Ba2MgAs2 (Cmc21)
functional: HSE06
calculated lowest direct band-gap energy E_dir: 1.524 eV

Cs2SnHgBr6 (R-3), (10-10) surface plane, 9.2 Å film
functional: r²SCAN
remark: doubtful: the cells may differ in a second way, such as a distortion that only some of them made, so their differences needn't come from the stated change
calculated lowest direct band-gap energy E_dir: 2.403 eV

BaMgAsH (P4/nmm), (101) surface plane, 11.9 Å film
functional: r²SCAN
calculated lowest direct band-gap energy E_dir: 1.888 eV

CdZn3Te4 (Cm), (010) surface plane, 4.4 Å film
functional: r²SCAN
calculated lowest direct band-gap energy E_dir: 2.715 eV

Hg5S3Se2 (C2), (100) surface plane, 4.7 Å film
functional: HISS+SOC
calculated lowest direct band-gap energy E_dir: 3.331 eV

AlBN2 (R3m)
functional: sX-LDA
calculated lowest direct band-gap energy E_dir: 5.103 eV

CdPbAsP (Cc), (010) surface plane, 4.3 Å film
functional: WC
calculated lowest direct band-gap energy E_dir: 1.090 eV

SrAs2O6 (P63/mcm), (10-11) surface plane, 3.9 Å film
functional: r²SCAN+D3(BJ)
calculated lowest direct band-gap energy E_dir: 4.196 eV

HgP2 (Cm)
functional: HSE06
calculated lowest direct band-gap energy E_dir: 1.154 eV
reciprocal of the direction-averaged inverse hole effective mass: 1.183 m_0

SiGe (Pnnm), (010) surface plane, 11.8 Å film, hydrogen-capped
functional: HSE06
calculated lowest direct band-gap energy E_dir: 1.704 eV
γ (relative to bulk and molecular H2): 0.187 J/m2

RbHgF2Br (P21/m), (010) surface plane, 9.7 Å film
functional: LDA
calculated lowest direct band-gap energy E_dir: 2.420 eV

Cd3Zn2SeTe4 (Imm2), (010) surface plane, 6.6 Å film
functional: HSE06
calculated lowest direct band-gap energy E_dir: 1.968 eV